First-principles data

r2SCAN meta-GGA gives an O atom (bonded to 2 Ga and 1 Zn; 3.45 Å from the defect) at an O vacancy holding one H (charge +1; as H on metal; the missing O was bonded to 2 In and 1 Zn; nearest metals Zn at 1.9 Å, In at 2.1 Å, In at 2.3 Å, Ga at 3.2 Å and Ga at 3.3 Å) in amorphous InGaZnO₄ quenched at 270 K/ps (remark: not checked against measurements; a learned potential made the glass; without the cell's charged background, about 0.2 eV higher per unit of positive charge; with the core hole its sign may differ) an initial-state O 1s binding-energy shift (relative to its element's mean in the defect-free film) of 0.46 eV and an initial-state O 1s binding-energy shift (relative to the same atom without the defect) of 0.07 eV.